Crystal & Space group & Functional & Maximum absolute site-projected moment within V spheres [μ_B] \\
\hline
SnV3Br8 & R-3m & DFT-HSE06 & 2.62 \\